Task: estimate the harmonic transition-state theory on RPBE//rev-vdW-DF2 result for the reaction SiBr* + H* → HBr* + Si* on Si/Ti-terminated C54-TiSi2(131) (axes a < b < c) (remark: a lower minimum lies just before the saddle; the saddle is mainly another motion than the bond's breaking).
Answer: log10 of the forward rate constant in s⁻¹ at 200 °C, per site at unit coverages 11.2, log10 of the forward rate constant in s⁻¹ at 300 °C, per site at unit coverages 11.6 and log10 of the forward rate constant in s⁻¹ at 400 °C, per site at unit coverages 11.9

Q: What does r²SCAN+rVV10 on rescaled r²SCAN geometries give for the bound F–vacancy pair, with the vacancy on the N site, in MoN [Pnma, #62] (F coordination: 6 Mo + 2 N) (remark: not checked against measurements)?
A: The binding energy of interstitial fluorine to the vacancy excluding ZPE (positive for attraction) is 3.79 eV and the trapping energy of interstitial fluorine at the vacancy (positive if trapping is favourable, including r2SCAN zero-point energy) is 3.82 eV.

Q: What does harmonic transition-state theory on optB88-vdW//rev-vdW-DF2 give for the reaction Si3H8* → SiH3SiHSiH3* + H* on Si-terminated IrSi(011) (axes b < a < c) precovered with 2.5 CH2CHCH2 per nm² (slab area 1.57 × 10⁻¹⁴ cm² per cell) (remark: the same calculation in rev-vdW-DF2 missed its lab check on clean surfaces' barriers; the layer rearranges into a higher form than its reference, and a lower one may exist; an adsorbate has partly split)?
A: The log10 kb (s⁻¹ per site, unit coverages) at 300 °C is -5.2.

Q: What does HISS + transition-state theory with a kT/h prefactor give for an O vacancy near the interface of amorphous SiO2 on β-Ga2O3(-201) (1.0 Å into the β-Ga2O3 from interface 1, total charge +2, reaction: H in the O vacancy + H on a nearby anion → the vacancy + H2) (remark: one path at one site in one model; not checked against measurements)?
A: The log10 of the zero-point-energy-corrected forward reaction frequency in Hz (s⁻¹) at 125 °C is -19.1, the log10 of the zero-point-energy-corrected forward reaction frequency in Hz (s⁻¹) at 400 °C is -5.8, the log10 of the ZPE-corrected reverse rate constant in s⁻¹ at 125 °C is 11.0 and the log10 of the ZPE-corrected reverse rate constant in s⁻¹ at 400 °C is 12.0.

Task: estimate the DFT (r2SCAN) result for oxygen vacancy near the interface of (0001)-oriented GaN with Al₂SiO₅ (N-face (0001̄) GaN/a-Al₂SiO₅ interface 2, site 4.8 Å into the Al₂SiO₅, bonded to 3 Al, EF = E_VBM of GaN, μ from O₂ molecules) (remark: one site in one model; not checked against measurements).
Answer: formation energy, charge state +1 3.95 eV

Task: estimate the HISS result for Al on Si's site next to a vacancy of Si in 4H-SiC [P63mc] (on the hexagonal site of Si and the quasi-cubic site of Si, net spin 3 μB at charge -2 and 2 μB at charge -3) (remark: the spin is unsure; the pair isn't bound at some charges; such values missed their lab check).
Answer: reorganisation energy λ for q = -2, starting at the q = -3 equilibrium geometry 0.40 eV, dimensionless Huang–Rhys coupling constant S for the defect relaxing in charge state -2 from its charge -3 geometry 5.9, effective vibrational energy ħΩ of the charge -2 state along the -2/-3 configuration coordinate 61 meV, reorganisation energy λ for q = -3, starting at the q = -2 equilibrium geometry 0.43 eV, dimensionless Huang–Rhys coupling constant S for the defect relaxing in charge state -3 from its charge -2 geometry 5.8 and effective vibrational energy ħΩ of the charge -3 state along the -2/-3 configuration coordinate 66 meV

Task: estimate the LC-ωPBE-D3(BJ)/SMD//B3LYP-D4 result for V–O bond cleavage in VO(OH)₂-OVO(OH)₂ (a cluster model of V₂O₅) by H₂O₂ in aqueous solution with the reagent's O–O bond left intact (pathway with the entering group first bound to the metal, at 1 M etchant with 3 more explicit waters) (remark: this method missed its lab check; includes the metal's uptake of water; the metal may hold too few waters; forms with a further bridge, which can be much lower, were left out).
Answer: ΔG_TS1 relative to the sum of the isolated reactants (V–O bond making, T = 25 °C) 39.7 kJ/mol, Gibbs free energy of the second transition state (H transfer) relative to the separated reactants at 25 °C 41.1 kJ/mol, ΔG(IM2) relative to isolated reactants (bond unbroken, new metal-bound group other than H₂O, T = 25 °C) 18.9 kJ/mol and free energy of the H-transfer transition state TS3 relative to the isolated reactants at 25 °C 30.1 kJ/mol

Q: What does DFT-PBEsol give for interstitial vanadium diffusion in rutile GeO₂ (path: the lowest for long-range travel along one line, charge +2) (remark: not checked against measurements)?
A: The migration energy barrier is 1.07 eV and the migration volume (positive if pressure raises the barrier) is 6.5 Å³.